Calculated properties

Task: estimate the vdW-DF-C09 result for AlNiMoTa (No. 216) (uniaxial strain ∥ [001]: +1.5%).
Answer: D(E) averaged from about 0.2 eV below to about 0.2 eV above EF 0.495 states/eV per atom, mean Fermi velocity ⟨vF⟩ 2.330 10⁵ m/s, total energy per atom referenced to zero strain 2.075 meV atom⁻¹ and longitudinal stress in uniaxial tension (+) or compression (−) 2.700 GPa

Task: estimate the mTASK result for CaPdZnGa2 (I-4m2) (at 2.5 GPa).
Answer: D(E) averaged from about 0.2 eV below to about 0.2 eV above EF 0.382 states/eV per atom

Task: estimate the DFT-LDA result for Hg₄FeHf (No. 216).
Answer: D(E) averaged from about 0.2 eV below to about 0.2 eV above EF 0.710 states/eV per atom, spin polarization near EF -11.86 % and max. atomic spin moment ms 2.666 Bohr magnetons

Q: What does r²SCAN give for SrZrO₃ (strontium zirconate) (No. 63) (shear strain of +5.4% between the [100] and [001] directions)?
A: The total energy per atom referenced to zero strain is 11.11 meV atom⁻¹ and the shear component of the stress tensor is 4.707 GPa.

Q: What does r²SCAN give for VPb₂ScO₆ (No. 123)?
A: The volume is 12.6 Å³/atom.

Q: What does LAK give for Mg₃Rh₂ (No. 164) (in the unit cell of Rh₂In₃)?
A: The D(E) averaged from about 0.2 eV below to about 0.2 eV above EF is 0.418 states/eV per atom.

Q: What does r²SCAN give for Fe₉PdPt₂ (No. 123) (remark: doubtful: it includes the strain energy of another functional's geometry)?
A: The heat of formation is -0.08 eV/atom.

Task: estimate the r²SCAN result for Cu₆ScLaCa (No. 191).
Answer: heat of formation -0.10 eV/atom

Task: estimate the r²SCAN result for CaMgRh2Si2 (P-3m1).
Answer: volume 17.6 Å³/atom

Task: estimate the r²SCAN result for CrCu2ZnN (P4/mmm) (-3% biaxial strain in the (001) plane) (remark: doubtful).
Answer: volume 11.5 Å³/atom

Q: What does r²SCAN give for cubic nickel oxide (+1.6% biaxial (001) strain at constant perpendicular cell length) (remark: not the ground state)?
A: The lowest q = 0 optical phonon frequency ν_opt (minus sign if imaginary) is 218.2 1/cm.

Q: What does r²SCAN give for Cu₃Mg₂SbO₆ (No. 167)?
A: The effective mass of electrons is 0.65 m_e.

Q: What does SOGGA give for Ni3S (C2/m) (at 15 GPa)?
A: The D(E) averaged from about 0.2 eV below to about 0.2 eV above EF is 0.840 states/eV per atom.

Task: estimate the PET-MAD-S 1.6 (machine-learned potential) result for Pt₁₀ZnTiP₂ (No. 139).
Answer: lowest q = 0 optical phonon frequency ν_opt (minus sign if imaginary) 57.75 1/cm

Task: estimate the r²SCAN result for Au₅AgCo (No. 160) (collinear AFM, moments changing sign from one (0001) plane to the next).
Answer: D(E) averaged from about 0.4 eV below to about 0.4 eV above EF 0.427 states/eV per atom and max. atomic spin moment ms 2.158 Bohr magnetons

Task: estimate the MS1 result for C₆H₆BIO₂ (No. 2) (remark: doubtful: it includes the strain energy of another functional's geometry).
Answer: heat of formation -0.46 eV/atom